First-principles data

## monoclinic GeIrSe (space group No. 14)
r2SCAN results
E_form: -0.51 eV per atom

## orthorhombic In4Ag4Ca3 (space group No. 71)
r2SCAN results
E_form: -0.37 eV per atom

## Zn(H2PO4)2·2H2O (space group P21/c)
r2SCAN+rVV10 results
E_form: -1.61 eV per atom

## rhombohedral Sc3Se2 (space group No. 166)
r2SCAN results
E_form: -1.43 eV per atom

## rhombohedral Hf2AsN (space group No. 160)
r2SCAN results
E_form: -1.42 eV per atom

## rhombohedral HfNb3P6O24 (space group No. 146)
r2SCAN results
E_form: -2.71 eV per atom

## Sc6C3S (space group P21/m)
r2SCAN results
E_form: -0.90 eV per atom

## Zn5GaAl6 (space group C2/m)
r2SCAN results
E_form: 0.04 eV per atom

## monoclinic V4CSe5 (space group No. 12)
r2SCAN results
E_form: -0.77 eV per atom

## Y2WO6 (space group P212121)
r2SCAN results
E_form: -3.30 eV per atom
observed: Y2WO6 (P2/c): formation enthalpy -2929 kJ/mol

## tetragonal Rb4AsCl (space group No. 141)
r2SCAN+rVV10 results
E_form: -1.00 eV per atom

## rhombohedral tripotassium hexafluorogallate (K3GaF6) (space group No. 148)
r2SCAN results
E_form: -3.06 eV per atom

## monoclinic C10H7N5O2 (space group No. 9)
r2SCAN+rVV10 results
E_form: 0.03 eV per atom

## tetragonal Al2Y5Ge (space group No. 140)
r2SCAN results
E_form: -0.51 eV per atom

## orthorhombic ZnTbCsTeSe2 (space group No. 63)
r2SCAN+rVV10 results
E_form: -1.53 eV per atom

## rhombohedral TiMn3S6 (space group No. 146)
r2SCAN results
E_form: -1.07 eV per atom

## Ti2TaSn (space group Cmcm)
r2SCAN results
E_form: -0.30 eV per atom

## LaCuAl4 (space group Cmcm)
r2SCAN results
E_form: -0.40 eV per atom

## orthorhombic Y2La2Ca3 (space group No. 65)
r2SCAN results
E_form: 0.06 eV per atom

## monoclinic C5H7Cl3O (space group No. 14)
r2SCAN+rVV10 results
E_form: -0.24 eV per atom

## tetragonal ordered Ag3Ga0.25Al0.75 (space group No. 123)
r2SCAN results
E_form: -0.01 eV per atom

## triclinic Ga4La3Ba5O16 (space group No. 1)
r2SCAN results
E_form: -2.83 eV per atom

## Na2CeAcSe4 (space group P2/m)
r2SCAN+rVV10 results
E_form: -1.97 eV per atom

## tetragonal AlGaAg (space group No. 107)
r2SCAN results
E_form: 0.07 eV per atom

## BaPdCu5P2 (space group P4/mmm)
r2SCAN results
E_form: -0.41 eV per atom

## Ca2Pd2Bi (space group Immm)
r2SCAN results
E_form: -0.79 eV per atom

## monoclinic ZrY2 (space group No. 12)
r2SCAN results
E_form: 0.09 eV per atom

## rhombohedral In2CeCsBr6 (space group No. 146)
r2SCAN+U results
E_form: -1.59 eV per atom

## tetragonal SnPt2La2 (space group No. 127)
r2SCAN results
E_form: -1.19 eV per atom

## rhombohedral HfScPTe (space group No. 160)
r2SCAN results
E_form: -1.33 eV per atom

## Ba2InAsSe5 (space group Cmc21)
r2SCAN+rVV10 results
E_form: -1.33 eV per atom

## monoclinic SnAu2Pd8 (space group No. 12)
r2SCAN results
E_form: -0.25 eV per atom